Sn4Se3Te, 2D slab
functional: r²SCAN
electron affinity (EA): 3.24 eV

TaCs2OBr5 (space group I4mm)
functional: HSE06
theoretical E_gap: 3.15 eV

PbHfMg2 (space group P4/mmm), shear strain of +2.25% between the [100] and [001] directions
functional: r²SCAN
average nearest-neighbor distance: 3.106 Å
min. Mg–1NN distance: 3.106 Å
d_max from Mg to its first coordination shell: 3.179 Å

C12H14N2O2Te4 (space group P2_1/c)
functional: rVV10
bulk elastic modulus: 12 GPa

RbCN (space group Pmmn)
functional: LDA
remark: without LO-TO splitting
highest Γ-point phonon frequency: 2124 1/cm

Ca4AsSe2Cl (space group I4/mmm)
functional: PBEsol
V/N: 25.3 Å³/atom

CuNi2Sb (space group P4/mmm)
functional: PBEsol
lowest zone-center optical phonon frequency (negative if imaginary): 135.0 1/cm

Sc2MgN (space group P6_3/mmc), +3% equibiaxial strain in (0001)
functional: HSE06
N(E) within ~0.2 eV of EF: 0.692 states/eV per atom

AlKTe2 (space group P4_2/m)
functional: r²SCAN+D3(BJ)
remark: doubtful: it includes the strain energy of another functional's geometry
ΔHf: -0.85 eV per atom

SbPSe4 (space group P-1)
functional: r²SCAN+D3(BJ)
V/N: 27.9 Å³/atom

C20H16Br2 (space group P-1), ε_biax = +1.5% in the (001) plane, all other strains zero
functional: rVV10
remark: doubtful
electron effective mass m*: 1.62 m_0

Cu2InLuTe4 (space group P2/m)
functional: HSE06
lowest photon energy hν with α ≥ 10 μm⁻¹: 1.802 eV
reflectance R at λ = 589 nm: 35.83 %
index of refraction n for 589 nm light: 3.861
extinction coefficient κ (λ = 589 nm): 0.663
index of refraction n for 193 nm light: 1.701
extinction coefficient κ (λ = 193 nm): 2.235

TiSrO3 (space group I4/m)
functional: MACE-MPA-0 (machine-learned potential)
ΔHf: -3.16 eV per atom
observed: TiSrO3 (Pm-3m): formation enthalpy = -398.9 kcal/mol

ZrSe (space group P63/mmc)
functional: SOGGA
ΔHf: -1.43 eV per atom

Sn4Ni8CaSr (space group I422), +2.4% equibiaxial strain in (110)
functional: r²SCAN
theoretical E_gap: 0.00 eV

Al2Ti5C3 MAX phase
functional: HISS
V/N: 12.8 Å³/atom

Ag4Ca3Sr (space group P3m1)
functional: r²SCAN
bulk elastic modulus: 26 GPa

NaKFrAs (space group P-3m1)
functional: r²SCAN
C33: 5.83 GPa
C44: 5.59 GPa
polycrystalline Poisson's ratio ν (Hill average): 0.194
longitudinal sound velocity vl (polycrystalline): 2.126 km s⁻¹
polycrystalline transverse sound velocity: 1.309 km s⁻¹
Debye temperature from elastic wave velocities: 126.2 K

Pb2NbIrO6 (space group Fm-3m)
functional: BLYP
electron effective mass m*: 0.30 m_0

PtBaO3 (space group P6_3/mmc)
functional: HSE06
theoretical E_gap: 3.56 eV

C3ClBrTe3 (space group P2_1/c), at a pressure of 4 GPa
functional: BEEF-vdW
V/N: 23.3 Å³/atom

DyCsO2 (space group R-3m)
functional: SevenNet-0 (machine-learned potential)
bulk elastic modulus: 78 GPa

Ru4Ti3Sb (space group R-3m), constrained to the Sc3Ru4Sb lattice
functional: BEEF-vdW
N(E) within ~0.2 eV of EF: 1.106 states/eV per atom

1T-TaS2 (space group P-3m1)
functional: BEEF-vdW
N(E) within ~0.2 eV of EF: 0.526 states/eV per atom
average Fermi velocity: 5.006 10⁵ m/s
G_VRH: 21.61 GPa
Young's modulus E in the Hill approximation: 52.94 GPa
C11: 152.7 GPa
C12: 31.47 GPa

Ni14PtFe (space group Amm2), -0.75% equibiaxial strain in (100)
functional: HSE06
theoretical E_gap: 0.00 eV

RhCo4Ga5 (space group P4/mmm), -0.5% uniaxial strain along [001]
functional: SevenNet-l3i5 (machine-learned potential)
V/N: 12.4 Å³/atom

Ga4SiC4 (space group P6_3mc)
functional: LAK
theoretical Eg (direct): 2.328 eV

Ag4Zn2SnSiO8 (space group P1)
functional: MACE-MPA-0 (machine-learned potential)
V/N: 14.5 Å³/atom

LaSi2 (space group I4_1/amd), in the CmSi2 lattice
functional: PBEsol
N(E) within ~0.2 eV of EF: 0.530 states/eV per atom

VHfS2Se2 (space group P-3m1)
functional: rVV10
N(E) within ~0.2 eV of EF: 0.318 states/eV per atom
spin polarisation of the electronic states near the Fermi level: 74.45 %
largest single-site spin moment (m_max): 1.186 μ_B
magneto-crystalline anisotropy energy (MAE) per volume (positive values favour an easy axis): -0.514 MJ/m³
atomic orbital magnetic moment (most magnetic element): -0.015 μ_B

Sn3NiAu3 (space group R-3)
functional: PET-OMat-S (machine-learned potential)
lowest zone-center optical phonon frequency (negative if imaginary): 22.08 1/cm

MnCo5Tl6 (space group Cmmm)
functional: PET-OMat-S (machine-learned potential)
remark: without LO-TO splitting
highest Γ-point phonon frequency: 183 1/cm